HfZrO4 in Pc, F on O's site next to interstitial H, on the O site with 1 Hf + 2 Zr neighbours at a mean 2.11 Å, net spin 1 μB at charge +1 and 0 μB at charge 0, in a metastable form at charge +1 | r2SCAN (remark: one charge is never the lowest (negative U); such energies were too low in their lab check) | vertical luminescence energy for conduction-band electron capture, initial defect charge +1: 1.44 eV
clean (101) face of TiO2 in the anatase structure, Xe atom (bonded to 2 F) of intact adsorbed XeF2, coverage 0.86 per nm² | PBEsol ΔSCF on r²SCAN+rVV10 geometries (remark: not checked against measurements; at best metastable, as a reacted form is lower; less sure, as electrons probably drifted into a level that the hole pulls down) | EB(Xe 3d5/2) − EB(Xe 3d5/2 of Xe bonded to 2 F in gas-phase XeF2): -1.44 eV
gaseous RhCp(CO)(PF3), name: carbonyl(cyclopentadienyl)(trifluorophosphine)rhodium | binary-encounter-Bethe (BEB) theory on G0W0 levels//ωB97X-D3(BJ) (remark: not checked against measurements) | total electron ionization (EI) cross-section maximum: 26.8 Å² | electron ionization (EI) cross-section peak energy: 84 eV
Hf(NMe2)4 adsorbed on GaAs(100)-(2×2), ending in As-S pairs, coverage 0.78 per nm², intact | r²SCAN+rVV10 (remark: a bond of the surface opens) | Bader net charge on the adsorbed molecule or its fragments: 0.23 e | ΔE_vac on adsorption: -1.16 eV